1. shorted SrRuO$_3$(001)/PbTiO$_3$(001)/SrRuO$_3$(001) MFM stack (tetragonal P4mm ferroelectric, RuO$_2$ electrode termination), 13 cation planes thick, ending in PbO, cubic perovskite SrRuO3 strained to fit the film, abrupt single-domain model, at the interface that the polarization points toward: r2SCAN+rVV10 (remark: not checked against measurements) areal density of contacts from the film's O to the electrode's Ru 6.6 per nm², shortest length of contacts from the film's O to the electrode's Ru 2.09 Å, mean length of contacts from the film's O to the electrode's Ru 2.09 Å, areal density of contacts from the film's Pb to the electrode's Ru 26.6 per nm², shortest length of contacts from the film's Pb to the electrode's Ru 3.29 Å, mean length of contacts from the film's Pb to the electrode's Ru 3.29 Å
2. a shorted capacitor of polar (Pca21) Hf0.5Zr0.5O2 (111) between Ru(0001) electrodes, 6 cation planes thick, ordered alloy, hcp Ru strained to fit the film, abrupt single-domain model, polarization counted from cubic fluorite, at the interface that the polarization points toward: r2SCAN+rVV10 (remark: not checked against measurements) areal density of contacts from the film's O to the electrode's Ru 6.6 per nm², shortest length of contacts from the film's O to the electrode's Ru 2.04 Å, mean length of contacts from the film's O to the electrode's Ru 2.09 Å, areal density of contacts from the film's Zr to the electrode's Ru 17.7 per nm², shortest length of contacts from the film's Zr to the electrode's Ru 2.95 Å, mean length of contacts from the film's Zr to the electrode's Ru 3.40 Å
3. a shorted capacitor of tetragonal (P4mm) BaTiO3 (001) between RuO2-ended SrRuO3(001) electrodes, 9 cation planes thick, ending in BaO, cubic perovskite SrRuO3 strained to fit the film, abrupt single-domain model, polarity named as it started, at the interface that the polarization points away from: r2SCAN+rVV10 (remark: not checked against measurements; the film lost most of its polarization as it relaxed) areal density of contacts from the film's O to the electrode's Ru 6.4 per nm², shortest length of contacts from the film's O to the electrode's Ru 2.01 Å, mean length of contacts from the film's O to the electrode's Ru 2.01 Å, areal density of contacts from the film's Ba to the electrode's O 25.4 per nm², shortest length of contacts from the film's Ba to the electrode's O 2.85 Å, mean length of contacts from the film's Ba to the electrode's O 2.85 Å